First-principles data

At the DD-PBE0 level, a substitutional H on an O site in amorphous tin zinc oxide (Sn/Zn = 1/2) (mean over sites, Fermi level at the conduction band minimum, against ½O2 and ½H2) (remark: a learned potential made the glass; not checked against measurements; some of its traps are shallow in r2SCAN, and may ionise in a larger cell) shows an energy required to form the defect in charge state -1 of 3.85 eV.